DFT results

At the RPBE on r2SCAN geometries level, one impact of a neutral 5 eV Cl atom on fluorine-terminated silicon (100) in the 2×1 reconstruction (one F at each end of every dimer) (vertical incidence, aimed 0.1 Å from the highest Si, line passing 0.59 Å from an F at z = +1.5 Å and 0.10 Å from an Si at z = 0 (z up from the top), slab 0 K) (remark: not checked against measurements; one trajectory, not a mean) shows a net reaction energy of the Cl impact, relaxed slab with Cl and all ejecta at rest, against the untouched slab and free projectile of -1.60 eV.

According to r²SCAN, one impact of a neutral 25 eV Ne atom on monoclinic HfO$_2$(-111) after fluorination to a coverage of 18.3 F/nm² (vertical incidence, aimed 0.1 Å from the highest Hf, line passing 0.54 Å from an F at z = +1.8 Å and 0.10 Å from an Hf at z = 0 (z up from the top), slab 0 K) (remark: not checked against measurements; one trajectory, not a mean) has a residual energy change ΔE (relaxed slab and departed species at rest minus unperturbed slab and free projectile) of 2.44 eV.